| Formula | Space group | Case | Method | Remark | Result |
|---|---|---|---|---|---|
| SiHCl3* → SiCl3* + H* on TaSi2(10-12), Si-terminated, 7.9 CH3O nm⁻² precoverage | - | 1.53 nm² cell | harmonic transition-state theory on optB88-vdW//rev-vdW-DF2 | the same calculation in rev-vdW-DF2 missed its lab check on clean surfaces' barriers; the surface itself rearranges; the layer rearranges into a lower form than its reference; an adsorbed state may be short-lived; the layer has a lower arrangement that the search missed; counts from the reactant's rearranged layer; the search may have missed a lower arrangement of the layer; may include a further rebuilding of the surface; the barrier may be too low, as DFT didn't follow the whole path; may be too fast, as any rise to the separated fragments isn't counted | base-10 logarithm of the forward reaction rate constant in s⁻¹ at 200 °C 8.1; base-10 logarithm of the forward reaction rate constant in s⁻¹ at 300 °C 9.0; base-10 logarithm of the forward reaction rate constant in s⁻¹ at 400 °C 9.6 |
| AlHF2 surface species on a Ni2Al3(10-11) slab with aluminum termination | - | - | RPBE//rev-vdW-DF2 | the same calculation in rev-vdW-DF2 missed its lab check on binding energies | ΔG_ads (harmonic approximation, 200 °C, 10 Pa) -0.51 eV; ΔG_ads (harmonic approximation, 300 °C, 10 Pa) -0.24 eV; ΔG_ads (harmonic approximation, 400 °C, 10 Pa) 0.02 eV |
| gas-phase protonolysis TS for BCl3 + PH3 → BCl2PH2 + HCl | - | singlet path | ωB97X-D3(BJ) | - | d(B–Cl) of the breaking bond 2.24 angstrom; MBO(B–Cl) for the breaking bond 0.59; d(H–P) of the breaking bond 1.70 angstrom; MBO(H–P) for the breaking bond 0.47; length of the forming B–P bond 1.96 angstrom; forming-bond B-P Mayer BO 0.95 |
| amorphous SiBCN containing 8 atomic percent hydrogen (modeled as Si28B24N54C8H10) | - | reaction B-N + CH3OH → B-OCH3 + H-N of one molecule with one B-N bond, at one 1.44 Å bond picked as typical, with the attacked B bonded to 2 N and 1 C, and the leaving N to 2 B and 1 Si at angles of 117° and 121° to the bond | transition-state theory on r²SCAN+rVV10 | not checked against measurements; the glass is a bond-switching model; other bonds change too; this glass's gap and easiest reactions may be those of defects; the attacked bond doesn't fully break; no tunnelling or back reaction | log10 of the rate constant in s⁻¹ from the pre-reaction complex at 400 °C -1.1; log10 of the rate constant in s⁻¹ from the pre-reaction complex at 900 °C 4.4 |
| O vacancy near the Al2O3/In-terminated InP(001) interface | - | 0.1 Å into the amorphous Al2O3 from interface 1, the upper cation-terminated (001) face of InP against Al2O3, total charge 0, reaction: the O vacancy + H2 → 2 H on its cations | HSE06 | one path at one site in one model; not checked against measurements | E_IS − E(site⁰) − E(H2, gas) 0.77 eV; transition-state energy relative to the isolated neutral site and gas-phase H2 1.76 eV |
| intermediate 2 of the WO2(OH)-OWO2OH + H2PO4⁻ reaction in water (W–O scission, cluster model of WO3) | - | 3 further explicit waters, etchant at 1 mol/L, a path on which the metal first binds the new group; at this point: with the bond whole and a new group other than water on the metal | B3LYP-D4/C-PCM | - | d(W–O) for the bond to the leaving group 1.882 angstrom |
| Si(100)-(2×1), with one NH2 and one H on each dimer, and every NH2 on the same side of the row | - | band of the Si-N stretch of NH2 bonded to Si (4 modes per cell), 1.2 nm² cell | PBEsol | - | mean bond length ⟨r⟩ of the stretching bonds 1.751 angstrom |
| the reaction (CH3)2NNH2* → N(CH3)2* + NH2* on Ru(0001) precovered with 9.8 CO per nm² | - | 1.02 nm² cell | optB88-vdW//rev-vdW-DF2 | the same calculation in rev-vdW-DF2 missed its lab check on clean surfaces' barriers; the layer rearranges into a higher form than its reference, and a lower one may exist | intrinsic activation energy of the surface step, from the adsorbed reactant 0.98 eV; change in transition-state energy from the clean surface, with both energies relative to the gas 1.06 eV |
| the reaction CH3CH2CH2* → CH3CHCH2* + H* on Al-terminated NiAl(100) | - | - | rev-vdW-DF2 | this method missed its lab check; the barrier may be too low, as DFT didn't follow the whole path | intrinsic activation energy of the surface step, from the adsorbed reactant 0.91 eV |
| W | Im-3m | randomly placed Sb atoms on W sites, 12.0 per 100 lattice sites | PBEsol | - | minimum interatomic distance r_min for Sb-Sb pairs 2.87 angstrom; minimum interatomic distance r_min for Sb-W pairs 2.67 angstrom; minimum interatomic distance r_min for W-W pairs 2.58 angstrom |
| ordered Hf0.5Zr0.5O2 | No. 7 | Sc_Hf–Mg_Hf complex, polar orthorhombic phase, Hf and Zr in alternate (001) planes, charge -1, atom: Mg with 7 O at 1.98 to 2.39 Å, part of the defect | HSE06 ΔSCF on r²SCAN geometries | such values missed their lab check, which had only other elements; the frozen core may make Mg's shifts 10 to 20% too large | Mg 2p core-level binding energy shift relative to substitutional Mg on the Hf site in charge state -2 0.02 eV |
| α-quartz SiO2 | No. 154 | Ga_Si–As_Si complex, charge -1, spin 1/2, about C1 symmetry, nucleus: O with 2 Si at 1.60 to 1.61 Å, 4.21 Å from the atom with the most spin | PBEsol on HSE06 geometries | this charge is never the stable one | isotropic ¹⁷O HFCC -7.28 MHz; ¹⁷O anisotropic HFCC A_aniso (A∥ = A_iso + 2A_aniso) -2.35 MHz; ¹⁷O nuclear quadrupole coupling e²Qq/h -4.60 MHz; local spin population from Voronoi analysis 0.014 electrons |
| Zr(CH3C(CH2)CH3)I3 adsorbed on Al-terminated D023-ZrAl3(110) | - | - | r²SCAN+rVV10//rev-vdW-DF2 | the same calculation in rev-vdW-DF2 missed its lab check | reaction energy to form it from solid zirconium and gaseous CH4, HI and H2 -3.73 eV |
| monoclinic ZrO2 | No. 14 | Nb_Zr–La_Zr complex, charge +1, spin 1/2, about C1 symmetry, nucleus: O with 1 O at 2.10 Å and 4 Zr at 2.21 to 2.51 Å, with the most spin | DD-PBE0 on HSE06 geometries | a lower, rearranged state exists | isotropic ¹⁷O HFCC -68.7 MHz; ¹⁷O anisotropic HFCC A_aniso (A∥ = A_iso + 2A_aniso) -76.8 MHz; ¹⁷O nuclear quadrupole coupling e²Qq/h -7.34 MHz; local spin population from Voronoi analysis 0.476 electrons |
| AlF3 | - | recoiling Al atom, α-AlF3 structure, bonded to 6 F, 176-atom cell at 0 K, kicked along [-0.28 1 -0.72 -0.28], 24° from pointing at a bonded neighbour, on a line that passes 0.8 Å from the F atom 1.6 Å ahead, one trajectory after a recoil of 74 eV | PBEsol on r²SCAN geometries | not checked against measurements | excess potential energy ΔE_pot over the pristine lattice at the trajectory's highest-energy snapshot 44.69 eV |
| a-GaZnO (Ga:Zn = 2:1) | - | O atom (neighbours Ga at 1.82 Å (which has 4 O), Ga at 1.94 Å (4 O), Zn at 2.02 Å (5 O); 3.71 Å from the defect) at interstitial H (charge -1; as H on metal; nearest metals Zn at 1.6 Å, Ga at 1.8 Å, Ga at 2.9 Å, Zn at 3.1 Å and Zn at 3.2 Å) | LAK on r²SCAN geometries | such values missed their lab check; a learned potential made the glass; usually not the lowest form at this charge | ¹⁷O quadrupole coupling C_Q (eQV_zz/h) 4.87 MHz; EFG asymmetry parameter η 0.86 |
| decomposition of Si2H6* to SiH3SiH2* + H* over silicon-terminated NiSi2(111) with preadsorbed chlorine (9.5 atoms/nm²) | - | 1.15 nm² cell | harmonic transition-state theory on optB88-vdW//rev-vdW-DF2 | the same calculation in rev-vdW-DF2 missed its lab check on clean surfaces' barriers; the surface itself rearranges; the layer rearranges into a higher form than its reference, and a lower one may exist | base-10 logarithm of the forward reaction rate constant in s⁻¹ at 200 °C -5.6; base-10 logarithm of the forward reaction rate constant in s⁻¹ at 300 °C -2.6; base-10 logarithm of the forward reaction rate constant in s⁻¹ at 400 °C -0.5; log10 of the reverse rate coefficient in s⁻¹ per surface site at 300 °C, for unit coverages of the reacting species 5.3; base-10 logarithm of the reaction probability per incident gas molecule at 300 °C, if not blocked by the layer -14.4 |
| uncovered (111) face of copper | - | C atom (in C4H12N2Ti; bonded to 3 H and N; C-N 1.45 Å) of the adsorbed product of the step Ti(NMe2)3* → Ti(NMe2)2* + NMe2* (earlier: Ti(NMe2)4 dissociates at its bond to NMe2), coverage 1.14 per nm² | RPBE ΔSCF on r²SCAN+rVV10 geometries | its lab check passed, but had no case like this; the product may have lower forms | E_B(C 1s) (E_F = 0, calibrated to one experimental line) 285.94 eV |
| rock-salt TiN | Fm-3m | S on Ti's site | RPBE | not checked against measurements | algebraically smallest eigenvalue of P_ij, the elastic dipole tensor (positive if the crystal expands) 5.2 eV; median of the three elastic dipole tensor eigenvalues (positive when the crystal tends to expand) 5.2 eV; largest principal value of the elastic dipole tensor (positive for lattice expansion) 10.3 eV |
| SiHCl3 on Ni/Si-terminated NiSi(111) + 0.6 iPr-dad/nm² precoverage | - | 1.54 nm² cell, iPr-dad: 1,4-diisopropyl-1,4-diazabutadiene | RPBE//rev-vdW-DF2 | the same calculation in rev-vdW-DF2 missed its lab check on clean surfaces | adsorption energy ΔE_ads (exothermic negative) 0.16 eV |
| stack of 5 WS2 monolayers in AbA CaC AbA BcB CbC order | - | sites lettered from the bottom, anions in capitals | optB86b-vdW | not checked against measurements; this method probably binds layers somewhat too strongly | interlayer binding energy per interface 25.18 meV/Å² |
| SnS-type Janus monolayer SnGeTe2 having Ge–Te atoms on the top face and Sn–Te atoms on the bottom face | - | in a form that is relaxed from a start with the two planes slid opposite ways, and the metals close together between the chalcogens, on the polar form's lattice | LDA | not checked against measurements | total energy with respect to the polar structure 126.10 meV per 4-atom cell |
| gaseous YMe | - | name: methylyttrium | binary-encounter-Bethe (BEB) theory on G0W0 levels//ωB97X-D3(BJ) | not checked against measurements | k_iz (Maxwellian, T_e = 2 eV) 3.5e-15 m³/s; k_iz (Maxwellian, T_e = 3 eV) 1.3e-14 m³/s; k_iz (Maxwellian, T_e = 5 eV) 4.3e-14 m³/s; k_iz (Maxwellian, T_e = 10 eV) 1.3e-13 m³/s |
| bare MgO(100) | - | surface O atom (bonded to 4 Mg, and to C of the adsorbate; 0.3 Å above the adsorbate-free surface's top heavy atom) beside intact adsorbed hexafluorobutadiene, coverage 0.71 per nm² | HSE06 ΔSCF on r²SCAN+rVV10 geometries | its lab check passed, but had no case like this; at best metastable, as a reacted form is lower | O 1s core-level binding energy (CLBE, from the surface's pre-adsorption vacuum level, aligned to one measured peak) 537.02 eV; O 1s binding energy shift relative to the substrate peak 3.32 eV |